When the reaction O-[C3H9Si]* + HfCp(OMe)3 → O-Hf(C5H5)(OMe)2* + [C3H9Si]OMe (HfCp(OMe)3 = (cyclopentadienyl)trimethoxohafnium) at a full inhibitor layer of (dimethylamino)trimethylsilane (bound by SiMe3(NMe2) + H* → SiC3H9* + C2H7N; 2.5 per nm²), less one molecule per cell, on amorphous HfO2 with 6.7 OH per nm² (1.19 nm² cell) is calculated with HSE06-D3(BJ)//r2SCAN+rVV10 (remark: not checked against measurements; one patch of a glass that a learned potential made), the reaction energy (from the separated reactants to the adsorbed products) is -1.19 eV and the reaction energy (from the separated reactants to the separated products) is -1.15 eV.